1. hexagonal Sn2Ti3Zr3Si (P-62m, No. 189), Sb at the Sn position (Sb_{Sn}), 16.7% Sb-doped: HSE06 density of electronic states g(E) within roughly 0.4 eV on either side of the Fermi level 0.330 states/eV per atom
2. tetragonal Sc4Ge2N (I4/mmm, No. 139): HSE12s density of electronic states g(E) within roughly 0.4 eV on either side of the Fermi level 0.586 states/eV per atom
3. tetragonal ordered TiIn0.5Ga0.5 (P4/mmm, No. 123), neutral vacant Ti site (Va_{Ti}), calculated in a cell of 32 atoms: r2SCAN+D3(BJ)-ATM density of electronic states g(E) within roughly 0.4 eV on either side of the Fermi level 0.708 states/eV per atom
4. ZrTaSeTe3 (P3m1): r2SCAN+rVV10 density of electronic states g(E) within roughly 0.4 eV on either side of the Fermi level 0.407 states/eV per atom
5. orthorhombic Au2La3 (Fmmm, No. 69): PBEsol density of electronic states g(E) within roughly 0.4 eV on either side of the Fermi level 1.013 states/eV per atom, arithmetic mean of the Voigt and Reuss shear moduli 20.75 GPa, VRH Young's modulus 54.82 GPa, ν_VRH 0.321, aggregate compressional wave velocity V_P 2.799 km s⁻¹, transverse acoustic velocity v_T in polycrystalline form 1.438 km s⁻¹
6. Ca2CuO3 (Immm), In substituting for Cu, 1 in 5: vdW-DF3-opt1 density of electronic states g(E) within roughly 0.4 eV on either side of the Fermi level 0.167 states/eV per atom
7. triclinic W3TaS7Te (P1, No. 1), neutral vacant S site (Va_{S}) (site 5 of 7), calculated in a cell of 24 atoms: LDA density of electronic states g(E) within roughly 0.4 eV on either side of the Fermi level 0.307 states/eV per atom
8. monoclinic TiZrHfN3 (P2/m, No. 10): PBEsol density of electronic states g(E) within roughly 0.4 eV on either side of the Fermi level 0.340 states/eV per atom
9. tetragonal Co2YSiP (I4mm, No. 107), Fe at the Co position (Fe_{Co}), 1 in every 10 substituted: r2SCAN (remark: doubtful) density of electronic states g(E) within roughly 0.4 eV on either side of the Fermi level 0.499 states/eV per atom, spin polarisation near the Fermi level 22.22 %, cell spin magnetic moment 3.632 Bohr magnetons, max. atomic spin moment m_s 0.836 Bohr magnetons
10. tetragonal Sc4CNO2 (I4/mmm, No. 139): GAM density of electronic states g(E) within roughly 0.4 eV on either side of the Fermi level 0.217 states/eV per atom
11. HfTiAsP (P-6m2), Si substituting for As (next to 6 Hf), 12.5% Si: LAK density of electronic states g(E) within roughly 0.4 eV on either side of the Fermi level 0.349 states/eV per atom
12. 1T-NbSe2 (P-3m1), Sr substituting for Nb, 1 in 9: HSE06 density of electronic states g(E) within roughly 0.4 eV on either side of the Fermi level 0.376 states/eV per atom